First-principles data

ordered Cd0.75Hg0.25S (space group Pmm2, #25)
functional: DFT (PBEsol)
enthalpy of formation: -0.54 eV atom⁻¹

V5MoSi2 (space group P-4m2)
functional: DFT (PBEsol)
enthalpy of formation: -0.52 eV atom⁻¹

Ta6Zr6PdPt3 (space group R3)
functional: DFT (PBEsol)
enthalpy of formation: -0.42 eV atom⁻¹

Ni2Fe5Mn (space group P4/mmm, #123)
functional: SOGGA
remark: doubtful: it includes the strain energy of another functional's geometry
enthalpy of formation: 0.16 eV atom⁻¹